{"formula": "polar orthorhombic ZrO₂ (space group Pca2_1) with 12.5% of the cations replaced by Al and 12.5% by Nb", "case": "cell and ions relaxed to zero stress, single Zr₂₄Al₄Nb₄O₆₄ SQS cell, single-domain state, 1 along the long axis, 3 along P measured from the fluorite phase", "xc": "GGA-PBEsol", "remark": "not checked against measurements", "C11 [GPa]": 241, "C22 [GPa]": 343, "C33 [GPa]": 333, "C23 [GPa]": 116, "C13 [GPa]": 61, "C12 [GPa]": 94}
{"formula": "the reaction BO* → B* + O* on Si-terminated tetragonal MoSi2(112)", "xc": "RPBE//rev-vdW-DF2", "remark": "a lower path, on which other bonds change too, may exist", "forward activation barrier from the adsorbed reactant [eV]": 1.78}
{"formula": "V_O near the a-HfO₂/a-In₃GaZn₂O₈ interface", "case": "0.8 Å into the amorphous HfO2 from interface 1, total charge +2, reaction: H in the O vacancy + H on a nearby anion → the vacancy + H2", "xc": "HISS", "remark": "one path at one site in one model; may include a change elsewhere in the stack; not checked against measurements", "ETS − EFS [eV]": 0.89}
{"formula": "clean Mo(110) surface", "case": "surface Mo atom (bonded to 10 Mo, and to 2 C of the adsorbate; 0.1 Å above the adsorbate-free surface's top heavy atom; one of 3 alike) beside the adsorbed product of the step RuCp2 → Ru(C5H5)* + C5H5*, adsorbed at a surface density of 0.89 × 10¹⁴ per cm²", "xc": "RPBE ΔSCF on r2SCAN+rVV10 geometries", "remark": "its lab check passed, but had no case like this; the product may have lower forms", "Mo 3d5/2 BE (vs. EF, one-point calibration to experiment) [eV]": 227.80, "EB(Mo 3d5/2) − EB(substrate Mo 3d5/2) [eV]": -0.09}
{"formula": "Ge(100)-(2×1)-H with singly H-terminated dimer atoms", "case": "reaction Ge-H* + Hf(NEtMe)4 → Ge-Hf(NEtMe)3* + HNEtMe (ligand exchange on a hydrogen-ended surface), 1.28 nm² surface cell", "xc": "rev-vdW-DF2//r2SCAN+rVV10", "remark": "not checked against measurements", "E_ads before reaction (negative = bound) [eV]": -0.76, "energy change on going from the separated reactants to the separated products [eV]": -0.51, "reaction energy from separated reactants to adsorbed products, before desorption [eV]": -0.86, "ΔE_des of the gaseous product [eV]": 0.35}
{"formula": "RhBe", "sg": "Pm-3m", "case": "(001) top surface, current along [100], single crystal with fully diffuse surfaces", "xc": "r2SCAN + a Boltzmann size-effect model", "remark": "not checked against measurements; its bulk resistivity comes from a calculation that missed its lab check", "resistivity at 295 K for a film thickness of 5 nm [uOhm cm]": 11.0, "resistivity at 295 K for a film thickness of 10 nm [uOhm cm]": 8.51, "resistivity at 295 K for a film thickness of 20 nm [uOhm cm]": 7.19}
{"formula": "Y-doped wurtzite GaN with Y on 33.3% of cation sites", "case": "unstressed, disorder represented by a single Ga₃₂Y₁₆N₄₈ quasirandom cell", "xc": "r²SCAN", "remark": "not checked against measurements", "square of the thickness-mode electromechanical coupling factor kt [%]": 10.2}
{"formula": "4H-SiC", "sg": "No. 186", "case": "Va_C-Ge_Si, 4H polytype, charge -1, spin 1/2, on the hexagonal site of C and the hexagonal site of Si, about C1 symmetry, nucleus: Si with 3 C at 1.88 to 1.91 Å, with the most spin", "xc": "r2SCAN on HSE06 geometries", "net spin within the atom's Voronoi cell [electrons]": 0.369}
{"formula": "wurtzite GaN", "case": "N-vacancy-assisted migration of N-site F, path: the lowest for long-range travel within one plane, charge +3", "xc": "GGA-PBEsol", "remark": "the pair may not be bound; a rival form or path lies close; not checked against measurements", "lowest eigenvalue of the saddle-point elastic dipole tensor relative to the orientation-averaged ground state (positive for lattice expansion) [eV]": -0.6, "intermediate principal value of the saddle-point elastic dipole tensor relative to the orientation-averaged ground state (positive = expansive) [eV]": 4.2, "highest principal value of the activation elastic dipole tensor (saddle point minus orientation-averaged ground state, positive for expansion) [eV]": 11.3}
{"formula": "isolated neutral Re–Pb diatomic system", "case": "lowest electronic state found, head-on collision, vs. center-of-mass energy", "xc": "scalar-relativistic Hartree-Fock", "remark": "not checked against measurements", "closest-approach distance at 300 eV [Å]": 1.042, "closest-approach distance at 1000 eV [Å]": 0.790, "closest-approach distance at 3000 eV [Å]": 0.594}
{"formula": "gas-phase silylation Al(CH3CH(CH3)O)(CH3)2 + Si2H6 → Al(CH3CH(CH3)O)(SiH3)(CH3) + SiH3CH3", "xc": "CCSD(T)//ωB97X-D3(BJ)", "remark": "not checked against measurements", "enthalpy of reaction at 298 K [kJ/mol]": 1.7}
{"formula": "bare Ru(0001) surface", "case": "ordered monolayer of the phosphonic acid C6H7O3P (R-PO(OH)2 → RPO3H* + ½ H2, R = phenyl), 3.17 molecules per square nanometre, with 1 in the computational cell", "xc": "rev-vdW-DF2", "remark": "this kind of calculation missed its lab check; such changes were mostly too negative", "WF shift vs. uncoated substrate [eV]": -2.50}
{"formula": "amorphous indium gallium oxide (In:Ga = 1:1 in atomic ratio) with interstitial hydrogen", "case": "Ga–H–In bridge in charge state -1, Ga–H 1.76 Å, H–In 1.86 Å, min. H···O separation 2.38 Å", "xc": "r²SCAN", "remark": "a learned potential made the glass; this method's wavenumbers just missed their lab check", "highest H vibrational frequency in the harmonic approximation [cm^-1]": 1648, "Bader net charge on hydrogen [e]": -0.45}
{"formula": "Ru-Al compound RuAl", "sg": "No. 221", "case": "vacancy-mediated Pt diffusion, substitutional on the Al site, paired with V_Al", "xc": "r²SCAN", "remark": "a structure wasn't relaxed in its final electronic state", "Bader charge on Pt at the saddle point [e]": -1.89, "μ(Pt) at the transition state [μ_B]": 0.0, "saddle-point relaxation volume [Å3]": 4.8, "shortest Pt–Al separation in the transition-state geometry [Å]": 2.56, "shortest Pt–Ru separation in the transition-state geometry [Å]": 2.63}
{"formula": "transition state of the gas-phase ligand exchange Cu(hfac)(vtms) + AlH3 → CuH(vtms) + AlH2(hfac)", "case": "singlet path, step 2 of 2; hfac: hexafluoroacetylacetonate, vtms: vinyltrimethylsilane, SiC5H12", "xc": "ωB97X-D3(BJ)", "absolute value of the imaginary frequency [cm^-1]": 101, "r_Cu–Al (extra reactant–reactant bond) [Å]": 2.37, "Cu–Al Mayer BO (additional inter-reactant bond)": 0.45, "r_Cu–H (extra reactant–reactant bond) [Å]": 1.71, "Cu–H Mayer BO (additional inter-reactant bond)": 0.35, "Hirshfeld partial charge summed over the first reactant's atoms [e]": 0.17}
{"formula": "S substituting for Al at the coincidence interface of RuAl(110) with Si-terminated 3C-SiC(111)", "case": "areal solute density 1/1.64 nm⁻², commensurate 13:20 surface cells, θ = 16.1°, ε(SiC) = 0.8%, -1.3%", "xc": "GGA-PBEsol", "remark": "the same calculation in r2SCAN missed its lab check; an idealized interface, with no sites tried inside the SiC; includes a transfer of charge that parted faces wouldn't have", "free-surface minus interface segregation energy per solute atom (Rice-Wang, negative = embrittling), with the solute on the SiC fracture surface [eV]": 0.65}
{"formula": "hfac* + HCOOH* → Hhfac* + HCOO* on Cu(111)", "case": "Hhfac: hexafluoroacetylacetone (enol), hfac: hexafluoroacetylacetonate", "xc": "r2SCAN+rVV10//rev-vdW-DF2", "remark": "not checked against measurements", "ΔEr (each adsorbed species calculated separately) [eV]": -0.07}
{"formula": "amorphous HfO₂ film surface with an areal OH density of 6.7/nm²", "case": "reaction O-[C3H7Cl2Si]* + HfCp(NMe2)3 → O-Hf(C5H5)(NMe2)2* + [C3H7Cl2Si]NMe2 (HfCp(NMe2)3 = (cyclopentadienyl)tris(dimethylamido)hafnium) at a full inhibitor layer of trichloro(propyl)silane (bound by Si(nPr)Cl3 + H* → SiC3H7Cl2* + HCl; 2.5 per nm²), 1.19 nm² supercell", "xc": "r2SCAN+rVV10", "remark": "not checked against measurements; from a constrained structure, not a true saddle; one patch of a glass that a learned potential made", "energy of the transition state with respect to the separated reactants [eV]": 2.85, "barrier height measured from the adsorbed state [eV]": 3.63}
{"formula": "O vacancy near the amorphous-Al₂O₃/bixbyite-In₂O₃(001) interface", "case": "2.4 Å into the bixbyite In2O3 from interface 1, total charge 0, reaction: the O vacancy + H2 → 2 H on its cations", "xc": "r2SCAN+rVV10", "remark": "one path at one site in one model; not checked against measurements", "activation barrier in the forward direction [eV]": 0.40}
{"formula": "gas-phase reaction SnCl3(NHtBu) → SnCl3 + NHtBu", "xc": "a collision-limit estimate on PBE0-D3(BJ)", "remark": "not checked against measurements", "log10 of the upper limit to the high-pressure-limit rate constant (s⁻¹) at 200 °C": -9.5, "log10 of the upper limit to the high-pressure-limit rate constant (s⁻¹) at 300 °C": -4.3, "log10 of the upper limit to the high-pressure-limit rate constant (s⁻¹) at 400 °C": -0.7}
{"formula": "densified amorphous SiO2", "case": "one CO2 molecule, at one cell's bottleneck, in a ring of 9 Si and 9 O atoms, centred 1.95 Å from the nearest atom of the undisturbed glass, closest contact C to O 2.35 Å", "xc": "rev-vdW-DF2 on r2SCAN+rVV10 geometries", "remark": "not checked against measurements; the glass is a bond-switching model", "energy barrier for permeation from the gas phase to the highest saddle point on the most favourable path through the glass [eV]": 1.53, "diffusion energy barrier ΔE_diff (top of the easiest pathway through the glass, with the lowest-energy site as zero) [eV]": 1.67}
{"formula": "gaseous ScMe2(OH)", "case": "name: hydroxodimethylscandium", "xc": "ωB97M-V without VV10//ωB97X-D3(BJ)", "remark": "not checked against measurements", "mean static electronic polarizability volume α′ [Å3]": 10.1}
{"formula": "HfSiO4", "sg": "I41/amd", "case": "interstitial H next to interstitial H, charge 0, atom: O with 1 Si at 1.62 Å and 2 Hf at 2.21 to 2.28 Å, 1.9 Å from the defect", "xc": "PBEsol ΔSCF on r2SCAN geometries", "remark": "such values missed their lab check", "O 1s BE shift vs. pristine crystal [eV]": -0.37}
{"formula": "rhodium telluride Rh₃Te₂", "sg": "No. 63", "case": "r²SCAN meta-GGA geometry, axes labelled b, c, a from longest to shortest", "xc": "r2SCAN with spin–orbit coupling + Boltzmann transport with a constant mean free path", "remark": "the same calculation in r2SCAN missed its lab check; the mean Hall coefficient's sign depends on the scattering that is assumed; so anisotropic that a polycrystal's value can lie far from the mean", "ordinary RH at 295 K (H ∥ a, low-field limit, negative if electron-like) [×10⁻¹⁰ m³/C]": -4.23, "ordinary low-field Hall coefficient RH for B ∥ b at 295 K (negative for electrons) [×10⁻¹⁰ m³/C]": 1.27, "low-field ordinary Hall coefficient RH at 295 K for B ∥ c [×10⁻¹⁰ m³/C]": 1.71, "directionally averaged low-field Hall coefficient R0 at T = 295 K [×10⁻¹⁰ m³/C]": -0.416}